Compound; System; Method; Remark; Direct multiphonon capture cross-section at 300 K (electron capture at charge 0) [cm²]
β-Si3N4; H–B complex (H_i–B_Si), net magnetization 0 μB (q = 0), 1 μB (q = -1), metastable geometry for q = -1; DD-r2SCAN + one-dimensional multiphonon theory with HSE06 coupling; "it has rearranged away from the named sites; one charge is never the lowest (negative U); one vibration describes it poorly; such values missed their lab check badly, and real capture can be far faster"; 9.3e-15